Computed values

We ran r2SCAN on HSE06 geometries on a substitutional tungsten impurity at the hafnium site (W(Hf)) in m-HfO2 (charge +1, spin 1/2, about C1 symmetry, nucleus: Hf with 7 O at 2.03 to 2.23 Å, 3.92 Å from the atom with the most spin) (remark: hardly checked against measurements for such a metal; the isotropic part lacks core polarization) and found that its isotropic ¹⁷⁷Hf hyperfine coupling a is 6.26 MHz and its axial ¹⁷⁷Hf hyperfine coupling b (A∥ = a + 2b) is 0.36 MHz.
When a substitutional phosphorus impurity at the silicon site (P(Si)) in HfO4Si [I41/amd, No. 141] (charge -2, spin 1/2, about C1 symmetry, nucleus: Hf with 8 O at 2.03 to 2.29 Å, 3.47 Å from the atom with the most spin) is calculated with DD-PBE0 on HSE06 geometries (remark: this charge is never the stable one; the isotropic part lacks core polarization), the isotropic ¹⁷⁷Hf hyperfine coupling a is -4.65 MHz and the axial ¹⁷⁷Hf hyperfine coupling b (A∥ = a + 2b) is -0.20 MHz.
We ran HSE06 on a substitutional copper impurity at the hafnium site (Cu(Hf)) in ordered Hf0.5Zr0.5O2 [Pc, No. 7] (polar orthorhombic phase, Hf and Zr in alternate (001) planes, charge 0, spin 3/2, about C1 symmetry, nucleus: Hf with 7 O at 2.01 to 2.36 Å, 4.01 Å from the atom with the most spin) (remark: hardly checked against measurements for such a metal; a lower, rearranged state exists; the isotropic part lacks core polarization) and found that its isotropic ¹⁷⁷Hf hyperfine coupling a is -4.13 MHz and its axial ¹⁷⁷Hf hyperfine coupling b (A∥ = a + 2b) is 0.09 MHz.